DFT results

ordered Ga0.25Al0.75P (P-43m, No. 215), interstitial Mo atom, chemically ordered alloy by DFT (r2SCAN) -> distance from the Mo atom to its nearest neighbour, Ga (charge +3) 2.61 Å, distance from the Mo atom to its nearest neighbour, Ga (charge +2) 2.54 Å, distance from the Mo atom to its nearest neighbour, Ga (charge +1) 2.52 Å, distance from the Mo atom to its nearest neighbour, Ga (charge 0) 2.48 Å